{"compound": "c-silicon", "system": "zinc–germanium complex (Zn_Si–Ge_Si), charge 0, spin 1, about Cs symmetry, nucleus: Ge with 3 Si at 2.37 to 2.40 Å and 1 Zn at 2.50 Å, part of the defect and with the most spin", "method": "PBEsol on HSE06 geometries", "remark": "the ground state is unsure", "net spin on the atom (in its Voronoi cell) [electrons]": 0.177}
{"compound": "3C-silicon carbide", "space_group": "F-43m, cubic", "system": "hydrogen interstitial, 3C polytype, charge 0, spin 1/2, about Cs symmetry, nucleus: Si with 4 C at 1.87 to 1.90 Å, 2.71 Å from the atom with the most spin, mean of 3 alike", "method": "r²SCAN on HSE06 geometries", "remark": "this charge is never the stable one; the cell is far too small for this state", "net spin on the atom (in its Voronoi cell) [electrons]": 0.024}